Compound & Case & Functional & Remark & Result \\
\hline
SiO$_{2}$ with an amorphous structure & one Ar atom, bottleneck geometry for a single cell: centre to nearest atom of the empty glass 2.2 Å, ring composition 7 Si and 7 O, shortest guest–glass separation Ar···O 2.57 Å & r2SCAN+rVV10 & not checked against measurements; a learned potential made the glass & permeation energy barrier ΔE$_{perm}$ (top of the easiest pathway through the glass, with the free gas as zero) 1.15 eV; activation energy for diffusion, from the most stable site to the top of the easiest path through the glass 1.37 eV; ZPE correction to the permeation barrier 0.03 eV \\
O-site vacancy in a low-density amorphous InGaZnO$_{4}$ model (4.75 g/cm³) & simulation cell of 168 atoms, sample ID 4, Fermi level at the conduction band bottom, energies vs. ½O$_{2}$ & DFT-HSE06 & a learned potential made the glass; not checked against measurements; corrected for the glass's own relaxation & lowest defect formation energy over all sites, charge state 0 2.38 eV \\
thermal ALD of Ru on Ru(0001) from Ru(tmm)(CO)3, then CH3OH & doses: 10 Pa for 2 s then 100 Pa for 10 s, with 5 s purges, tmm: trimethylenemethane & a mean-field microkinetic model on r2SCAN+rVV10//rev-vdW-DF2 (worse than guessing on published processes) & this model missed its lab check; the model has no sink for the precursor's carbon, so any that stays limits growth; no growth of Ru, with solid C favoured; that may be false, as this functional puts deposition too far uphill & net Ru gain per ALD cycle at a substrate temperature of 200 °C 0.00 atoms/nm² \\